Compound; Symmetry; System; Method; Remark; Result
Zr₃Hf₂N₅; No. 166; uniaxial [010] strain of +0.5%; DFT-PBE; -; "unit-cell parameter a 3.237 angstrom; c lattice constant 39.58 angstrom; density ρ 9.688 g/cm3; mean distance to the closest neighbouring atom 2.273 angstrom; min. Zr–1NN distance 2.289 angstrom; longest Zr bond length in the first coordination shell 2.322 angstrom"
WMoS2Te2; P-6m2; -0.8% biaxial strain in the (10-10) plane; DFT-PBE; -; calculated band gap 0.0 eV
YScN₂; No. 12; -; SevenNet-l3i5 (machine-learned potential); without LO-TO splitting; highest-frequency Γ mode without LO–TO splitting 592 cm⁻¹
WTiC; No. 156; pressurized to 10 GPa; DFT-r2SCAN; without LO-TO splitting; highest-frequency Γ mode without LO–TO splitting 710 cm⁻¹